{"formula": "Sr2Ni5Ge3", "sg": "R-3m, no. 166", "xc": "r²SCAN", "shear modulus [GPa]": 35, "Young's modulus [GPa]": 93}
{"formula": "Sr8BiSb3Se2", "sg": "C2, no. 5", "xc": "r2SCAN+rVV10", "density [g/cm³]": 5.03, "energy above competing phases [meV/atom]": 13, "cohesive energy [eV/atom]": 3.82}